[r²SCAN+D4] Sb4SeTe5 in P2/m: calculated band gap = 0.2 eV
[LDA] Hf3Ta2S2Se8 in Cm, sheet, 2 layers: calculated band gap = 0.0 eV